formula & symmetry & case & theory & remark & result & experiment \\
\hline
rock-salt lithium fluoride & - & - & HSE06 & - & calculated least direct gap 11.79 eV & band gap 14.0 eV \\
WNiB & Pnma & - & r2SCAN & - & shear modulus 177 GPa; Young's modulus 451 GPa & - \\
ZrTiSi & I4/mmm & - & r2SCAN & - & formation energy -0.83 eV/atom & - \\
CaFeO$_2$(10$\bar{1}$4) surface & R$\bar{3}$m & - & r2SCAN & - & surface energy 0.77 J/m2 & - \\
Ca2Be2As2S & R-3m & - & G0W0@r²SCAN (with r²SCAN's spin-orbit coupling added) & - & calculated least direct gap by G0W0 with spin-orbit coupling 3.24 eV; calculated excess of the least direct gap over the band gap by G0W0 with spin-orbit coupling 1.34 eV & - \\
PtGeTe & Pca21 & - & r²SCAN+rVV10 & - & bulk modulus 125 GPa & - \\
TaNi$_{12}$Si$_3$ & Im$\bar{3}$m & - & PBEsol & - & formation energy -0.47 eV/atom & - \\
YIrAl(101) surface & Pnma & - & RPBE & - & adsorption energy of N by RPBE -0.94 eV & - \\
AgBi$_4$S$_7$ & Cm & - & r²SCAN+rVV10 & - & net magnetic moment 0.00 μB/atom & - \\
MgZnGe$_2$Te$_5$(0001) surface & P3m1 & - & r²SCAN+rVV10 & perhaps lowered by a distortion & surface energy 0.19 J/m2 & - \\
Ba$_4$Mg$_4$SbAs$_3$F$_4$ & P4mm & - & r2SCAN & - & formation energy -2.29 eV/atom & - \\
Nb$_2$SiB$_2$ & Pmmn & - & PBEsol & - & density 6.84 g/cm³; energy above competing phases 37 meV/atom; states at Fermi level 0.21 per eV per atom & - \\
MgZnAl$_4$O$_8$ & R$\bar{3}$m & gap: G0W0, wavelength: 193, thickness: 500 & r²SCAN with independent particles and G0W0's gap, at long wavelengths & - & long-wave refractive index by independent particles 1.65; long-wave birefringence by independent particles 0.000 & - \\
thorium disulfide & P$\bar{3}$m1 & - & HSE06 & - & calculated least direct gap 3.95 eV; calculated band gap with spin-orbit coupling 3.77 eV & - \\
Ba$_2$CBi & I$\bar{4}$2d & - & r²SCAN+rVV10 & - & density 6.02 g/cm³; energy above competing phases 62 meV/atom; cohesive energy 4.44 eV/atom & - \\
Pd$_{11}$Ge$_2$Te$_2$ & Fd$\bar{3}$m & - & RPBE & - & adsorption energy of H by RPBE -0.39 eV & - \\